Computed values

## free-standing (110) slab of polar orthorhombic (Pca21) ZrO2 with 8 cation layers, c as the polar axis, uptake of 5 H2O per surface in a 37 Å² cell
PBEsol on r2SCAN+rVV10 geometries results
remark: the same calculation in r2SCAN+rVV10 missed its lab check
surface energy (mean of both faces, relative to the crystal and free H2O at 0 K): -1.0 J/m²
energy change from the bare film (per H2O taken up, negative if favorable): -1.173 eV

## self-supporting (112)-cut sheet of tetragonal anatase (I41/amd) TiO2 made up of 3 layers of cations, bare surfaces
r2SCAN+rVV10 results
remark: not checked against measurements
surface energy (mean of both faces): 1.1 J/m²
magnitude of the difference between its faces' vacuum levels: 0.00 eV

## free-standing (111) slab of polar orthorhombic (Pca21) HfO2 with 2 cation layers, polarization along c, 1 F⁻ adsorbed on the positive surface and 1 O replaced by F on the negative surface per 45 Å² cell
one-shot HSE06 on r2SCAN+rVV10 orbitals and geometries results
remark: not checked against measurements
surface energy (mean of both faces, relative to the crystal and free HF and H2O at 0 K): 0.8 J/m²
energy relative to the bulk monoclinic (P21/c) phase and free HF and H2O at 0 K: 603.5 meV per cation
energy of the crystal that it was cut from relative to the bulk monoclinic (P21/c) phase: 71.9 meV per cation
energy change from the bare film (per pair of charges put on the faces, taking up HF and giving off H2O, negative if favorable): -2.639 eV
change in ionisation energy from the bare film (from the bulk band edge, mean of both faces): 0.30 eV

## free-standing (111) slab of monoclinic (P21/c) Hf0.5Zr0.5O2 with 5 cation layers, layered Hf/Zr ordering, 4 adsorbed HF per face, 49 Å² surface cell
PBEsol on r2SCAN+rVV10 geometries results
remark: not checked against measurements
surface energy (mean of both faces, relative to the crystal and free HF at 0 K): -0.8 J/m²
energy relative to the bulk monoclinic (P21/c) phase and free HF at 0 K: -251.5 meV per cation
energy change from the bare film (per HF taken up, negative if favorable): -1.653 eV

## VSi2(10-10) surface (space group P6_222), outer planes as cut: Si2/Si/V2/Si at depths of 0.0/0.6/1.3/2.0 Å
r2SCAN+rVV10//rev-vdW-DF2 results
remark: not checked against measurements
surface energy (at mid-range chemical potentials): 2.4 J/m²

## HfSi(2 1 0) surface (space group Pnma), outer planes as cut: Si2/Hf2/Hf2/Si2 at depths of 0.0/0.2/0.7/0.8 Å, axes: 6.9 × 3.8 × 5.2 Å
rev-vdW-DF2 results
remark: not checked against measurements
surface energy: 1.7 J/m²

## free-standing α-Al2O3(0001) slab (corundum, R-3c) with 7 cation layers, indexed with a = 4.8 Å, b = 4.8 Å, c = 13.0 Å, (2×2) surface cell, unpassivated
LDA on r2SCAN+rVV10 geometries results
remark: not checked against measurements
surface energy (mean of both faces): 2.0 J/m²
energy relative to the bulk α (corundum, R-3c) phase: 353.0 meV per cation
magnitude of the difference between its faces' vacuum levels: 0.01 eV

## C2/m β-Ga2O3 as a free-standing (010) film of 7 cation layers, pristine surface, indexed using lattice parameters 12.2, 3.0 and 5.8 Å
LDA on r2SCAN+rVV10 geometries results
remark: not checked against measurements; it may have no barrier to the lower form; only metastable
surface energy (mean of both faces): 1.8 J/m²
energy relative to the bulk β (C2/m) phase: 547.0 meV per cation
magnitude of the difference between its faces' vacuum levels: 0.19 eV

## PtSi (space group Pnma), (101) surface, outer planes as cut: Si/Si/Si/Pt at depths of 0.0/0.8/1.5/1.6 Å, axes: 5.7 × 3.6 × 6.0 Å
r2SCAN+rVV10//rev-vdW-DF2 results
remark: not checked against measurements
surface energy (at mid-range chemical potentials): 1.9 J/m²

## Mo3Al (space group Pm-3n), (111) surface, outer planes as cut: Al/Mo3/Al/Mo3 at depths of 0.0/0.7/1.4/2.1 Å
RPBE//rev-vdW-DF2 results
remark: not checked against measurements
surface energy (at mid-range chemical potentials): 2.8 J/m²

## 8-cation-layer free-standing (100) slab of NaCl-type MgO (Fm-3m), +2% in-plane biaxial strain, unpassivated
PBEsol on r2SCAN+rVV10 geometries results
remark: not checked against measurements
surface energy (mean of both faces, relative to the equally strained crystal): 1.1 J/m²
energy relative to the bulk rock salt (Fm-3m) phase without strain: 161.1 meV per cation
energy of the equally strained crystal that it was cut from relative to the bulk rock salt (Fm-3m) phase without strain: 6.0 meV per cation
magnitude of the difference between its faces' vacuum levels: 0.00 eV